Simulation summary

compound, space group, experiment, theory, magnetic moment per atom [μ_B/atom]
Mg2AuAl3, Cmcm, -, r²SCAN, 0.0
SbI3Cl8, P-1, -, r2SCAN+rVV10, 0.0
ZnSb2O6, P42/mnm, -, r²SCAN, 0.0
LuSbO4, I41/a, -, r²SCAN, 0.0
Y2PtP, P63/mmc, -, r²SCAN, 0.0
manganese bismuthide, P63/mmc, saturation moment per atom 1.9 μB (NiAs type), PBE, 1.8
K2AlHF4, P4/mmm, -, r²SCAN, 0.0
Li13Pb3, R-3m, -, r²SCAN, 0.0
downeyite (selenious anhydride), -, -, r2SCAN+rVV10, 0.0
Ruddlesden-Popper barium orthoplumbate, -, -, r²SCAN, 0.0
CaHgOBr2, C2/m, -, r²SCAN, 0.0
MgPtAs, F-43m, -, r²SCAN, 0.0
Sn2(BO3)Br, P321, -, r2SCAN+rVV10, 0.0
tetragonal BaNi2P4, -, -, PBEsol, 0.0
YCoB4, Pbam, -, r²SCAN, 0.0
NaAlSi, P4/nmm, -, r2SCAN+rVV10, 0.0
beta-SbO2, C2/c, -, r2SCAN+rVV10, 0.0
KCo2In9, P6/mmm, -, r²SCAN, 0.0
CsHSe, P4/nmm, -, r²SCAN, 0.0
Ag2ZnSiS4, Pc, -, r²SCAN, 0.0
SrLaCu2Sb2, P-3m1, -, r²SCAN, 0.0
Ca3RhN3, P63/m, -, PBEsol, 0.0
Na2Si2O5, Pbcn, -, r2SCAN+rVV10, 0.0
Li2TiGeO5, Pmn21, -, r²SCAN, 0.0
Ba2Sr2Ti3GeO12, Pn-3m, -, r²SCAN, 0.0
NaHfFeH6, F-43m, -, r²SCAN, 0.0
NaInTeSe, I212121, -, r²SCAN, 0.0
KNaSO4, P3m1, -, r2SCAN+rVV10, 0.0
plumbous sulfate, I41/a, -, PBEsol, 0.0
BaCa2Au4Bi, Pmmm, -, r²SCAN, 0.0
Mg3Si2O5(OH)4, P63cm, -, r2SCAN+rVV10, 0.0
Th2PtGe2, P63/mmc, -, r²SCAN, 0.0